{"compound": "4-layer GaSe with stacking sequence AbbA-BccB-CbbC-AccA", "system": "registry given bottom first, anions in caps", "method": "r²SCAN+rVV10", "remark": "not checked against measurements", "Eb per interface [meV/Å^2]": 15.02, "potential step (top vacuum minus bottom vacuum) [mV]": 0.0, "out-of-plane 2D polarisation (positive upwards) [pC/m]": 0.000}
{"compound": "bilayer of BiTeCl (Cl-Bi-Te from the bottom) on BiTeCl (Te-Bi-Cl from the bottom) sliding from AbC AcB to AbC BaC stacking", "system": "registry given bottom first, anions in caps", "method": "optB86b-vdW", "remark": "not checked against measurements; sensitive to the choice of valence shells", "binding energy between the layers [meV/Å^2]": 15.46, "E_barrier for interlayer sliding [meV per unit cell]": 25.04, "barrier height per unit area along the sliding path [meV/Å^2]": 1.612, "maximum interlayer shear stress [MPa]": 338}
{"compound": "bilayer of BiTeI (Te-Bi-I from the bottom) on BiTeI (I-Bi-Te from the bottom) sliding from AcB CbA to AcB AcB stacking", "system": "registry given bottom first, anions in caps", "method": "LDA", "remark": "not checked against measurements; the LDA lacks long-range dispersion", "interlayer binding energy (in AcB AcB stacking) [meV/Å²]": 15.24}
{"compound": "bilayer heterojunction with a WS2 top layer and a polar CuInP2Se6 bottom layer", "system": "cells: 2×2 on 1×1, strained to fit: polar layer, polar-layer dipole: away from WS2, contact side: Cu-free", "method": "optB86b-vdW", "remark": "not checked against measurements; sensitive to the choice of valence shells", "binding energy between the layers [meV/Å^2]": 20.14, "vdW gap d_vdW (atomic plane to atomic plane) [Å]": 3.360}